Calculated properties

Cmcm Gd3NbO7(010) on C2/c BiVO4(010) by r²SCAN+rVV10 → ideal work of separation (W_sep) 1.31 J m-2, shortest interatomic distance across the interface 2.06 Å, interface dipole barrier -0.149 eV
Si₁₋ₓGeₓ (x = 0.59375)/Si₁₋ₓGeₓ (x = 0.96875) on Ge(001) by HSE06 with spin–orbit coupling → Ec(Si₀.₀₃₁₂₅Ge₀.₉₆₈₇₅) - Ec(Si₀.₄₀₆₂₅Ge₀.₅₉₃₇₅) 0.239 eV, Ev(Si₀.₄₀₆₂₅Ge₀.₅₉₃₇₅) - Ev(Si₀.₀₃₁₂₅Ge₀.₉₆₈₇₅) -0.217 eV, computed band gap of Si₀.₄₀₆₂₅Ge₀.₅₉₃₇₅ 0.710 eV, computed band gap of Si₀.₀₃₁₂₅Ge₀.₉₆₈₇₅ 0.733 eV